First-principles data

vanadium ditelluride [No. 186] | rev-vdW-DF2 | spin polarization near the Fermi level -1.21 % | highest spin magnetic moment among all atomic sites 0.782 μ_B
Mg2Mn2S3Te [R3m] | GGA-PBEsol | cell volume per atom 24.2 Å^3/atom
Nb5Se4 [I4/m], +3% biaxial strain in the (110) plane, other dimensions held | GFN1-xTB (tight binding) | DOS near EF (about ±0.2 eV) 1.800 states/eV per atom
MgHg3S2Se2 [R3m] | MACE-MPA-0 (machine-learned potential) | C44 12.69 GPa | Poisson's ratio νH in the Hill approximation 0.351 | polycrystalline longitudinal elastic wave velocity vl 3.192 km s⁻¹ | aggregate shear-wave velocity VS 1.531 km s⁻¹ | θD from elastic constants 168.7 K